Simulation summary

With r²SCAN with spin–orbit coupling, we obtain for Rb3BaBi(P2O7)2 in P21, No. 4 a valence spin splitting of 0.00 meV, a conduction spin splitting of 76 meV and a conduction spin splitting coefficient α of 0.25 eV Å.